First-principles data

When CaHfZrN3 in P-3m1 is calculated with DFT-r2SCAN, the G is 152 GPa and the modulus of elasticity in tension is 365 GPa. When ordered Cd0.5Zn0.5Ge0.5Si0.5As2 in I-4 is calculated with DFT-r2SCAN, the G is 39 GPa and the modulus of elasticity in tension is 98 GPa. When Lu5YN4 in P-3m1 is calculated with DFT-r2SCAN, the G is 61 GPa and the modulus of elasticity in tension is 155 GPa. We ran DFT-r2SCAN on Li2BeGeS4 in C2221 and found that its G is 20 GPa and its modulus of elasticity in tension is 53 GPa. We ran DFT-r2SCAN on Rb3Y2ScSe2S4 in P-3m1 and found that its G is 28 GPa and its modulus of elasticity in tension is 70 GPa. When LiTiO2 in I4_1/amd is calculated with DFT-r2SCAN, the G is 126 GPa and the modulus of elasticity in tension is 304 GPa. When NaCaCu2Sb2 in P4mm is calculated with r²SCAN+rVV10, the G is 26.7 GPa and the modulus of elasticity in tension is 68.6 GPa. When CoAl(BO3)2 in R32 is calculated with DFT-r2SCAN, the G is 156 GPa and the modulus of elasticity in tension is 383 GPa. When Co4Ni4Cu in I4/mmm is calculated with DFT-r2SCAN, the G is 84 GPa and the modulus of elasticity in tension is 223 GPa. We ran DFT-r2SCAN on TiMoSi4 in F222 and found that its G is 135 GPa and its modulus of elasticity in tension is 322 GPa. We ran DFT-r2SCAN on TiB2O5 in P2_1/c and found that its G is 127 GPa and its modulus of elasticity in tension is 315 GPa. When RhIrP in F-43m is calculated with DFT-r2SCAN, the G is 102 GPa and the modulus of elasticity in tension is 271 GPa. When MgSc6SiO12 in R-3 is calculated with DFT-r2SCAN, the G is 89 GPa and the modulus of elasticity in tension is 229 GPa. When CsRb4SnP3 in P2_1/c is calculated with r²SCAN+rVV10, the G is 10 GPa and the modulus of elasticity in tension is 26 GPa. We ran DFT-r2SCAN on Rh5Ge3 in Pbam and found that its G is 61 GPa and its modulus of elasticity in tension is 165 GPa. When Pt2HfS6 in P3m1 is calculated with r²SCAN+rVV10, the G is 28 GPa and the modulus of elasticity in tension is 71 GPa. When Sc8Co7Rh in Pm-3m is calculated with DFT-r2SCAN, the G is 66 GPa and the modulus of elasticity in tension is 165 GPa. We ran DFT-r2SCAN on La2Th3Sn3B in P6_3/mcm and found that its G is 35 GPa and its modulus of elasticity in tension is 89 GPa. When Rb7NbBi2Sb2 in Pmn2_1 is calculated with r²SCAN+rVV10, the G is 5 GPa and the modulus of elasticity in tension is 14 GPa. When Sr2Ru3O8 in C2/m is calculated with DFT-r2SCAN, the G is 30 GPa and the modulus of elasticity in tension is 85 GPa. We ran r²SCAN+rVV10 on Li2Sn(OH)6·2H2O in P21/c and found that its G is 22 GPa and its modulus of elasticity in tension is 57 GPa. We ran DFT-r2SCAN on IrGe in Pnma and found that its G is 68 GPa and its modulus of elasticity in tension is 182 GPa. We ran DFT-r2SCAN on NaLi7Cu4Pb2Sn2 in P-42m and found that its G is 32 GPa and its modulus of elasticity in tension is 80 GPa. When Gd2Mo4O15 in P-1 is calculated with DFT-r2SCAN, the G is 33 GPa and the modulus of elasticity in tension is 84 GPa. We ran r²SCAN+rVV10 on Sr(NH3)2Te in C2/c and found that its G is 9 GPa and its modulus of elasticity in tension is 23 GPa. We ran r²SCAN+rVV10 on NiGeS in Pbca and found that its G is 82 GPa and its modulus of elasticity in tension is 202 GPa. We ran r²SCAN+rVV10 on KPbO3 in Pm-3m and found that its G is 41 GPa and its modulus of elasticity in tension is 107 GPa. We ran DFT-PBEsol on Sc7Ti4N12 in P-1 and found that its G is 157 GPa and its modulus of elasticity in tension is 378 GPa. We ran DFT-r2SCAN on CaYZn4 in Immm and found that its G is 37 GPa and its modulus of elasticity in tension is 91 GPa. When ZrNi2BeBC in I4mm is calculated with DFT-r2SCAN, the G is 74 GPa and the modulus of elasticity in tension is 196 GPa. When TmAgPo2 in P-3m1 is calculated with r²SCAN+rVV10, the G is 20 GPa and the modulus of elasticity in tension is 53 GPa. When AlSnAsO6 in P312 is calculated with DFT-r2SCAN, the G is 136 GPa and the modulus of elasticity in tension is 339 GPa.